Simulation summary

* TaSi2 (P3112), W substituting for Si, 1 in 18: DFT-r2SCAN a-axis lattice constant 4.778 Å, lattice constant c 6.652 Å, average distance from the impurity site to the 14 nearest atoms 2.855 Å, change in average atomic volume 1.416 %